Within HISS, the (110) surface of tetragonal Ta2NbMo3 (P4/mmm, #123) (4.5 Å slab) is found to have a work function of 4.62 eV.
The (110) surface of tetragonal Fe3CoPtNi (P4mm, #99) (5.6 Å slab) was studied in PBEsol, where its net magnetization equals 1.92 μ_B/atom.
Within HSE06, As substituting for O (next to 2 Ti) in BaTiO3 (Amm2) (1 in 24) is found to have a calculated largest gap near E_F of 1.057 eV, a calculated occupied-unoccupied gap of 1.057 eV, a M_tot per cell of 1 μB and a maximum local spin moment of 0.412 μB. Experiment gives BaTiO3 (perovskite) a band gap of 3.2 eV (approximate, undoped).
Within HISS, Y4AsP2Se (P2/m) is found to have a N(E) within ~0.4 eV of E_F of 0.195 states/eV per atom.
Within N12, TiVNi2Si2Ge2 (Fmmm) (remark: doubtful: it includes the strain energy of another functional's geometry) is found to have an alloy formation enthalpy from the I4/mmm parent compounds TiVNi2Si4 and TiVNi2Ge4 of 5.486 meV per atom.
Within PBEsol, monoclinic SnPb5SeTe3S2 (Pm, #6) is found to have a volume per atom of 30.6 A^3/atom.
A neutral Pt-on-Ga antisite (8-fold site) in Sr2MgPt4Ga3 (P-4m2) (40-atom cell) was studied in r2SCAN+SOC, where its N(E) within ~0.4 eV of E_F equals 0.417 states/eV per atom.
Within r2SCAN, the (001) surface of TaPd2 (I4/mmm) (12.5 Å film) is found to have an average nearest-neighbor distance of 2.732 Å, an extent of the slab's atomic coordinates along the surface normal of 11.08 Å and a shortest nearest-neighbor distance of 2.724 Å.
Within MACE-MPA-0 (machine-learned potential), TaNbNi2 (Imma) is found to have a G_VRH of 57.07 GPa, a VRH-averaged elastic modulus E of 152.2 GPa, a max. Γ phonon freq. (computed cell) of 159.1 cm-1, an alloy formation enthalpy from the P4/nmm parent compounds TaNi and NbNi of -5.794 meV per atom, a Poisson's ratio (Voigt–Reuss–Hill average) of 0.333 and a longitudinal sound speed in the polycrystalline material of 4.521 km s⁻¹.
Ti2SiAs3 (P-4m2) was studied in r2SCAN, where its unit-cell parameter a equals 3.520 Å and its c-axis lattice parameter equals 7.815 Å.
Pd2Au12AlIn (Cmmm) was studied in PBEsol, where its volume per atom equals 16.7 A^3/atom.
The (001) surface of tetragonal NiFe (I41/amd, #141) (12.4 Å slab) was studied in HSE12s, where its net magnetization equals 2.08 μ_B/atom.
The (100) surface of tetragonal Mg8Bi (I4/mmm, #139) (9.7 Å slab) was studied in PBEsol, where its work function equals 3.55 eV.
Within HSE06+D3(BJ), a neutral Se vacancy (VSe) (site 2 of 3) in trigonal Hf2TaSe3Te3 (P3m1, #156) (36-atom supercell, elemental reference states) (remark: doubtful: it includes the strain energy of another functional's geometry) is found to have a formation enthalpy of 4.68 eV.
Within BEEF-vdW, the (010) surface of Ta5W (Cmmm) (20.8 Å film) is found to have a work function of 4.98 eV.
Within PBEsol, Rh substituting for Ca in CaF2 (Fm-3m) (1 in 8) is found to have a unit-cell parameter a of 5.410 Å, a ⟨d⟩ from the doped site to its 8 NNs of 2.326 Å and a volume change per atom of -0.835 %.
Within r2SCAN, CaPt4Ge2 (P42/mnm) is found to have a unit-cell parameter a of 7.843 Å, a c-axis lattice parameter of 3.927 Å, a crystallographic density D_x of 13.28 g/cm^3, an average nearest-neighbor distance of 2.578 Å and a shortest nearest-neighbor distance of 2.502 Å.
Within r2SCAN, orthorhombic SrYCuSeTe2 (Cmcm, #63) is found to have a median photon energy of the optical transitions of 4.557 eV.
rhombohedral Zr3Nb3Pt2 (R32, #155) was studied in HSE06, where its N(E) within ~0.4 eV of E_F equals 0.515 states/eV per atom.
Within LDA, the (11-20) surface of rhombohedral ScSnO2 (R-3m, #166) (9.6 Å slab) (remark: doubtful: it includes the strain energy of another functional's geometry) is found to have a surface formation energy of 1.21 J/m^2.
Within HSE06, the (100) surface of tetragonal ordered Ba0.5Ca0.5Te2 (P4/nbm, #125) (13.8 Å slab) is found to have a surface formation energy of 0.36 J/m^2.
Within HISS, the (001) surface of monoclinic In2GaAlSe6 (C2/c, #15) (10.5 Å slab) is found to have a calculated direct band gap of 2.717 eV.
Within LDA, the (11-20) surface of wurtsalt ZnZrN2 (P3m1, #156) (4.9 Å slab) is found to have an E_vac − E_VBM of 4.53 eV.
Within MVS, the (001) surface of tetragonal Hf2Ir (I4/mmm, #139) (20.8 Å slab) is found to have a work function of 4.29 eV.
Within r2SCAN, orthorhombic Pd5AgAu2 (Cmmm, #65) is found to have a B_0 of 165 GPa.
orthorhombic CaPb4S5 (Immm, #71) was studied in LDA, where its polycrystalline transverse sound velocity equals 2.276 km s⁻¹ and its θ_D from elastic constants equals 258.6 K.
Within PBEsol, hexagonal PdS (P63/mmc, #194) is found to have a unit-cell parameter a of 3.591 Å, a c-axis lattice parameter of 5.658 Å, a crystallographic density D_x of 7.279 g/cm^3, an average nearest-neighbor distance of 2.510 Å and a shortest nearest-neighbor distance of 2.510 Å. Experiment gives PdS (tetragonal, P42/m) a density of 6.728 g/cm³ (single crystal).
Within PBEsol, orthorhombic SrLa2Cu4Ag2 (Amm2, #38) is found to have a volume per atom of 21.6 A^3/atom.
Cl substituting for Fe (site 2 of 2) in 6H-BaFeO3 (P63/mmc) (1 in 6) was studied in PBEsol, where its unit-cell parameter a equals 5.616 Å, its c-axis lattice parameter equals 14.02 Å, its ⟨d⟩ from the doped site to its 6 NNs equals 1.964 Å and its volume change per atom equals 4.927 %.
Within HSE06, In replacing Pd (InPd) in tetragonal TiPd (P4/mmm, #123) (1 out of 16) (remark: doubtful: it includes the strain energy of another functional's geometry) is found to have an energy of substitution of 0.92 eV.
Within r2SCAN+rVV10, Mg replacing Ti (MgTi) (11-fold site) in trigonal Ti6GeSi2 (P31m, #157) (1 out of 18) is found to have a N(E) within ~0.4 eV of E_F of 0.663 states/eV per atom.
Within evGW0@PBEsol, the (010) surface of α-RuP4 (4.7 Å slab) is found to have a calculated direct band gap of 0.955 eV. As measured, bulk RuP4 (r, CdP4 type, P21/c) has a band gap of 0.38 eV (powder, 300 to 500 K, thermal gap, twice the resistivity activation energy, resistivity vs temperature).